| compound | case | theory | force pulling the TiCl2 back (at 376.16 fs) [eV/Å] |
|---|---|---|---|
| initially bare TiN(100), with N replaced by 3 Cl at 2.8 per nm² | recoil ejection of TiCl2 from the surface, outward-normal kick to the whole TiCl2 group incl. shared ligands, 3 Ti-N and 5 Cl-Ti bonds to the surface, Ti 2.69 Å below the highest atom, 0.71 nm² cell, 0 K, one trajectory, 11.29 eV recoil | r2SCAN molecular dynamics | 0.04 |